DFT results

* distrontium cuprate (Sr2CuO3) (Immm, #71): MACE-MPA-0 (machine-learned potential) energy of formation -2.2 eV/atom
* Al2GaNSb2 (Cm, #8): DFT (PBEsol) energy of formation -0.2 eV/atom